Simulation summary

Calculations on MoF6 adsorbed on a full inhibitor layer of acetic acid (bound by AcOH → C2H3O2* + ½ H2; 5.6 per nm²), less one molecule per cell, on TiN(100) (clean surface) (lateral cell area: 1.78 nm²) with transition-state theory on rev-vdW-DF2//r²SCAN+rVV10 (remark: not checked against measurements; with estimated vibrations) yield an activation energy for molecular desorption from the Arrhenius equation at 400 °C of 2.97 eV, a log10 of the molecular desorption rate constant in s⁻¹ at 250 °C of -10.9, a log10 of the molecular desorption rate constant in s⁻¹ at 400 °C of -4.5 and a log10 of the molecular desorption rate constant in s⁻¹ at 550 °C of -0.4.

With transition-state theory on optB88-vdW//r²SCAN+rVV10, we obtain for MoO2Cl2 adsorbed on a full inhibitor layer of 2,2,6,6-tetramethyl-3,5-heptanedione (enol) (bound by Hthd + NH2* → C11H19O2* + NH3; 1.7 per nm²), less one molecule per cell, on amorphous Si$_3$N$_4$ with surface densities of 4.3 NH$_2$ and 4.3 NH per nm² (lateral cell area: 1.16 nm²) (remark: not checked against measurements; one patch of a glass that a learned potential made; the reference layer relaxed to a lower form; the slab has a lower form; with estimated vibrations) an activation energy for molecular desorption from the Arrhenius equation at 400 °C of 1.21 eV, a log10 of the molecular desorption rate constant in s⁻¹ at 250 °C of 5.7, a log10 of the molecular desorption rate constant in s⁻¹ at 400 °C of 8.3 and a log10 of the molecular desorption rate constant in s⁻¹ at 550 °C of 10.0.

Calculations on trimethylaluminium adsorbed on model SiOCH: methylated a-SiO$_2$, 2.8 Si-CH$_3$ nm⁻², 1.4 OH nm⁻² (lateral cell area: 1.45 nm²) with transition-state theory on rev-vdW-DF2//r²SCAN+rVV10 (remark: not checked against measurements; one patch of a glass that a learned potential made; the slab may have a lower form) yield an activation energy for molecular desorption from the Arrhenius equation at 250 °C of 0.75 eV, a log10 of the molecular desorption rate constant in s⁻¹ at 150 °C of 9.0, a log10 of the molecular desorption rate constant in s⁻¹ at 250 °C of 10.7, a log10 of the molecular desorption rate constant in s⁻¹ at 350 °C of 11.8 and a log10 of the molecular desorption rate constant in s⁻¹ at 450 °C of 12.6.

With transition-state theory on optB88-vdW//r²SCAN+rVV10, we obtain for (dimethylamino)trimethylsilane adsorbed on W(110)-(2×1)-O (0.5 ML, threefold hollow sites) (lateral cell area: 1.13 nm²) (remark: not checked against measurements) an activation energy for molecular desorption from the Arrhenius equation at 250 °C of 0.79 eV, a log10 of the molecular desorption rate constant in s⁻¹ at 150 °C of 8.4, a log10 of the molecular desorption rate constant in s⁻¹ at 250 °C of 10.2, a log10 of the molecular desorption rate constant in s⁻¹ at 350 °C of 11.4 and a log10 of the molecular desorption rate constant in s⁻¹ at 450 °C of 12.3.

With transition-state theory on rev-vdW-DF2//r²SCAN+rVV10, we obtain for (1-ethyl-1,4-cyclohexadiene)(ethylbenzene)ruthenium adsorbed on clean Ru(0001) (lateral cell area: 1.01 nm²) (remark: this method missed its lab check on desorption; crowded by its periodic images; the adsorbed molecule has a nearly broken bond) an activation energy for molecular desorption from the Arrhenius equation at 250 °C of 2.93 eV, a log10 of the molecular desorption rate constant in s⁻¹ at 150 °C of -16.3, a log10 of the molecular desorption rate constant in s⁻¹ at 250 °C of -9.6, a log10 of the molecular desorption rate constant in s⁻¹ at 350 °C of -5.1 and a log10 of the molecular desorption rate constant in s⁻¹ at 450 °C of -1.9.

With transition-state theory on r²SCAN+rVV10, we obtain for MoO2Cl2 adsorbed on a full inhibitor layer of butanethiol (bound by BuSH + OH* → C4H9S* + H2O; 2.7 per nm²) on amorphous TiO$_2$ with 4.1 OH/nm² (lateral cell area: 1.46 nm²) (remark: not checked against measurements; one patch of a glass that a learned potential made; with estimated vibrations) an activation energy for molecular desorption from the Arrhenius equation at 400 °C of 1.30 eV, a log10(A$_{des}$ / s⁻¹) for molecular desorption at 400 °C of 17.9, a log10 of the molecular desorption rate constant in s⁻¹ at 250 °C of 5.4, a log10 of the molecular desorption rate constant in s⁻¹ at 400 °C of 8.2 and a log10 of the molecular desorption rate constant in s⁻¹ at 550 °C of 9.9.

Calculations on butyltrihydroxysilane adsorbed on bare Cu(111) (0.88 nm² cell) with transition-state theory on r²SCAN+rVV10 (remark: crowded by its periodic images) yield an activation energy for molecular desorption from the Arrhenius equation at 250 °C of 1.06 eV, a log10(A$_{des}$ / s⁻¹) for molecular desorption at 250 °C of 18.1, a log10 of the molecular desorption rate constant in s⁻¹ at 150 °C of 5.4, a log10 of the molecular desorption rate constant in s⁻¹ at 250 °C of 7.9, a log10 of the molecular desorption rate constant in s⁻¹ at 350 °C of 9.5 and a log10 of the molecular desorption rate constant in s⁻¹ at 450 °C of 10.7.

With transition-state theory on rev-vdW-DF2//r²SCAN+rVV10, we obtain for C6H6 adsorbed on amorphous HfO2 with 6.7 OH per nm² (1.19 nm² cell) (remark: not checked against measurements; one patch of a glass that a learned potential made) an activation energy for molecular desorption from the Arrhenius equation at 250 °C of 0.48 eV, a log10 of the molecular desorption rate constant in s⁻¹ at 150 °C of 9.4, a log10 of the molecular desorption rate constant in s⁻¹ at 250 °C of 10.5, a log10 of the molecular desorption rate constant in s⁻¹ at 350 °C of 11.2 and a log10 of the molecular desorption rate constant in s⁻¹ at 450 °C of 11.7.

Calculations on MoO2Cl2 adsorbed on a full inhibitor layer of (dimethylamino)trimethylsilane (bound by SiMe3(NMe2) → SiC4H12N* + CH3*; 0.9 per nm²) on bare amorphous Al2O3 (1.11 nm² cell) with transition-state theory on HSE06-D3(BJ)//r²SCAN+rVV10 (remark: not checked against measurements; one patch of a glass that a learned potential made; with estimated vibrations) yield an activation energy for molecular desorption from the Arrhenius equation at 400 °C of 1.55 eV, a log10 of the molecular desorption rate constant in s⁻¹ at 250 °C of 4.0, a log10 of the molecular desorption rate constant in s⁻¹ at 400 °C of 7.3 and a log10 of the molecular desorption rate constant in s⁻¹ at 550 °C of 9.4.

Calculations on tris(dimethylamino)(methyl)silane adsorbed on clean Mo(110) (lateral cell area: 1.12 nm²) with transition-state theory on optB88-vdW//r²SCAN+rVV10 (remark: not checked against measurements) yield an activation energy for molecular desorption from the Arrhenius equation at 250 °C of 1.39 eV, a log10 of the molecular desorption rate constant in s⁻¹ at 150 °C of 5.1, a log10 of the molecular desorption rate constant in s⁻¹ at 250 °C of 8.3, a log10 of the molecular desorption rate constant in s⁻¹ at 350 °C of 10.4 and a log10 of the molecular desorption rate constant in s⁻¹ at 450 °C of 11.9.

Calculations on MoO2Cl2 adsorbed on a full inhibitor layer of bis(dimethylamino)dimethylsilane (bound by SiMe2(NMe2)2 + 2 H* → SiC4H13N* + C2H7N; 2.0 per nm²) on a-WO$_3$ surface (4.1 OH nm⁻²) representing the native oxide of tungsten (lateral cell area: 1.46 nm²) with transition-state theory on r²SCAN+rVV10 (remark: not checked against measurements; one patch of a glass that a learned potential made; other bonds change too; with estimated vibrations) yield an activation energy for molecular desorption from the Arrhenius equation at 400 °C of 0.84 eV, a log10(A$_{des}$ / s⁻¹) for molecular desorption at 400 °C of 17.7, a log10 of the molecular desorption rate constant in s⁻¹ at 250 °C of 9.6, a log10 of the molecular desorption rate constant in s⁻¹ at 400 °C of 11.4 and a log10 of the molecular desorption rate constant in s⁻¹ at 550 °C of 12.6.

With transition-state theory on ωB97M-V//r²SCAN+rVV10, we obtain for SiH4 adsorbed on Si$_{0.5}$Ge$_{0.5}$(100)-(2×1) slab with one H adsorbed on each atom of the surface dimers (lateral cell area: 1.22 nm²) (remark: not checked against measurements; one random arrangement of the alloy) an activation energy for molecular desorption from the Arrhenius equation at 250 °C of 0.17 eV, a log10 of the molecular desorption rate constant in s⁻¹ at 150 °C of 11.7, a log10 of the molecular desorption rate constant in s⁻¹ at 250 °C of 12.1, a log10 of the molecular desorption rate constant in s⁻¹ at 350 °C of 12.4 and a log10 of the molecular desorption rate constant in s⁻¹ at 450 °C of 12.5.

With transition-state theory on ωB97M-V//r²SCAN+rVV10, we obtain for butanethiol adsorbed on amorphous Ta$_2$O$_5$ with 4.7 OH/nm² (lateral cell area: 1.27 nm²) (remark: not checked against measurements; one patch of a glass that a learned potential made; the slab has a lower form) an activation energy for molecular desorption from the Arrhenius equation at 250 °C of 1.19 eV, a log10 of the molecular desorption rate constant in s⁻¹ at 150 °C of 4.0, a log10 of the molecular desorption rate constant in s⁻¹ at 250 °C of 6.7, a log10 of the molecular desorption rate constant in s⁻¹ at 350 °C of 8.5 and a log10 of the molecular desorption rate constant in s⁻¹ at 450 °C of 9.8.

With transition-state theory on r²SCAN+rVV10, we obtain for MoCl5 adsorbed on a full inhibitor layer of butanethiol (bound by BuSH + OH* → C4H9S* + H2O; 5.7 per nm²) on wurtzite CoO(0001) with 5.7 bridging OH per nm² (a model of cobalt's native oxide) (1.40 nm² cell) (remark: not checked against measurements; with estimated vibrations) an activation energy for molecular desorption from the Arrhenius equation at 400 °C of 0.60 eV, a log10(A$_{des}$ / s⁻¹) for molecular desorption at 400 °C of 16.5, a log10 of the molecular desorption rate constant in s⁻¹ at 250 °C of 10.7, a log10 of the molecular desorption rate constant in s⁻¹ at 400 °C of 12.1 and a log10 of the molecular desorption rate constant in s⁻¹ at 550 °C of 12.9.